DFT results

HSE06 on r²SCAN geometries gives an O atom (bonded to 2 In and 1 Ga; 3.17 Å from the defect) at an O vacancy holding one H (charge -1; as H on metal; the missing O was bonded to 2 In and 1 Ga; nearest metals In at 1.8 Å, Ga at 2.1 Å, In at 2.4 Å, In at 3.5 Å and Ga at 3.5 Å) in amorphous phase of InGaZnO4 (270 K/ps quench) (remark: such values missed their lab check; a learned potential made the glass; it may ionize in a larger cell; metals trap two of the electrons, and in HSE06 such forms are almost never as stable as charge +1) a ¹⁷O quadrupole coupling constant (C_Q) of 4.84 MHz.